Computed values

We ran r2SCAN+D3(BJ)-ATM+SOC on roterbärite (CuPdBiSe3) (remark: doubtful: it includes the strain energy of another functional's geometry) and found that its enthalpy of formation is -0.32 eV per atom.

When CaRhZn (No. 62) is calculated with PBEsol, the frequency of the lowest Γ-point optical mode (negative values denote imaginary frequencies) is 43.11 cm⁻¹.